formula  space group  theory  elastic constant (C44) [GPa]  elastic constant (C55) [GPa]  elastic constant (C66) [GPa]  elastic constant (C15) [GPa]  elastic constant (C25) [GPa]  elastic constant (C35) [GPa]
monoclinic MnRhPd₆  C2/m  r2SCAN  95.7  55.7  91.8  -23.6  -1.0  26.3